Computed values

When the 197Au Mössbauer spectrum of MgAuZn [Cmcm] is calculated with r2SCAN meta-GGA, the Au Mössbauer ΔEQ is 0.78 mm/s, the Vzz at the Au nucleus is 6.48 ×10²¹ V/m² and the (Vxx − Vyy)/Vzz at the Au site is 0.92.
We ran r2SCAN meta-GGA on the 197Au Mössbauer spectrum of Y5Mg4Au [P4/mmm] and found that its Au Mössbauer ΔEQ is -1.40 mm/s, its Vzz at the Au nucleus is -13.2 ×10²¹ V/m² and its (Vxx − Vyy)/Vzz at the Au site is 0.00.
We ran r2SCAN meta-GGA on the 197Au Mössbauer spectrum of Nb2VAuN [P4/mmm] and found that its Au Mössbauer ΔEQ is -0.96 mm/s, its Vzz at the Au nucleus is -9.05 ×10²¹ V/m² and its (Vxx − Vyy)/Vzz at the Au site is 0.00.
We ran r2SCAN meta-GGA on the 197Au Mössbauer spectrum of YAu2Zn2 [I4/mmm] and found that its Au Mössbauer ΔEQ is -2.30 mm/s, its Vzz at the Au nucleus is -21.6 ×10²¹ V/m² and its (Vxx − Vyy)/Vzz at the Au site is 0.00.
We ran r2SCAN meta-GGA on the 197Au Mössbauer spectrum of Sc4Pd2AgAu [R-3m] and found that its Au Mössbauer ΔEQ is 0.28 mm/s, its Vzz at the Au nucleus is 2.64 ×10²¹ V/m² and its (Vxx − Vyy)/Vzz at the Au site is 0.00.
When the 197Au Mössbauer spectrum of Sc5Au2Ga2 [Cmce] is calculated with r2SCAN meta-GGA, the Au Mössbauer ΔEQ is -2.11 mm/s, the Vzz at the Au nucleus is -19.4 ×10²¹ V/m² and the (Vxx − Vyy)/Vzz at the Au site is 0.39.
We ran r2SCAN meta-GGA on the 197Au Mössbauer spectrum of Sc4CoAu [C2/c] and found that its Au Mössbauer ΔEQ is -2.19 mm/s, its Vzz at the Au nucleus is -20.4 ×10²¹ V/m² and its (Vxx − Vyy)/Vzz at the Au site is 0.30.
We ran r2SCAN meta-GGA on the 193Ir Mössbauer spectrum of TiTaFe2Ir2Al2 [P-4m2] and found that its Ir Mössbauer ΔEQ is 0.28 mm/s, its Vzz at the Ir nucleus is 1.63 ×10²¹ V/m² and its (Vxx − Vyy)/Vzz at the Ir site is 0.82.
We ran r2SCAN+rVV10 on the 193Ir Mössbauer spectrum of LaIrIn2Te [P4/mmm] and found that its Ir Mössbauer ΔEQ is 12.07 mm/s, its Vzz at the Ir nucleus is 78.3 ×10²¹ V/m² and its (Vxx − Vyy)/Vzz at the Ir site is 0.00.
We ran r2SCAN meta-GGA on the 193Ir Mössbauer spectrum of NbFeRuIr [Pmmm] and found that its Ir Mössbauer ΔEQ is 2.47 mm/s, its Vzz at the Ir nucleus is 15.8 ×10²¹ V/m² and its (Vxx − Vyy)/Vzz at the Ir site is 0.33.
When the 197Au Mössbauer spectrum of LaNiAu [C2/m] is calculated with r2SCAN meta-GGA, the Au Mössbauer ΔEQ is 3.69 mm/s, the Vzz at the Au nucleus is 30.7 ×10²¹ V/m² and the (Vxx − Vyy)/Vzz at the Au site is 0.93.
When the 193Ir Mössbauer spectrum of Pd2IrSe6 [C2/m] is calculated with r2SCAN+rVV10, the Ir Mössbauer ΔEQ is 1.86 mm/s, the Vzz at the Ir nucleus is 12.0 ×10²¹ V/m² and the (Vxx − Vyy)/Vzz at the Ir site is 0.22.
When the 197Au Mössbauer spectrum of Sr2AuGa4Ge3 [P-4m2] is calculated with r2SCAN meta-GGA, the Au Mössbauer ΔEQ is -1.63 mm/s, the Vzz at the Au nucleus is -15.4 ×10²¹ V/m² and the (Vxx − Vyy)/Vzz at the Au site is 0.00.
When the 193Ir Mössbauer spectrum of SnIrTe4 [C2/m] is calculated with r2SCAN+rVV10, the Ir Mössbauer ΔEQ is 1.14 mm/s, the Vzz at the Ir nucleus is 7.27 ×10²¹ V/m² and the (Vxx − Vyy)/Vzz at the Ir site is 0.32.
We ran r2SCAN meta-GGA on the 197Au Mössbauer spectrum of BaAu6Sn8 [R-3] and found that its Au Mössbauer ΔEQ is 1.40 mm/s, its Vzz at the Au nucleus is 13.0 ×10²¹ V/m² and its (Vxx − Vyy)/Vzz at the Au site is 0.29.
When the 197Au Mössbauer spectrum of AuGeSb2 [I-42d] is calculated with r2SCAN+rVV10, the Au Mössbauer ΔEQ is 0.87 mm/s, the Vzz at the Au nucleus is 8.22 ×10²¹ V/m² and the (Vxx − Vyy)/Vzz at the Au site is 0.00.